{"formula": "La3Pd8Au", "sg": "R3m", "xc": "r2SCAN", "remark": "metallic, and in good metals electrons carry most of the heat", "bulk over shear modulus": 3.36, "longitudinal sound speed [km/s]": 3.81, "transverse sound speed [km/s]": 1.76, "mean sound speed [km/s]": 1.98, "Debye temperature [K]": 220, "minimum lattice thermal conductivity [W/(m K)]": 0.57}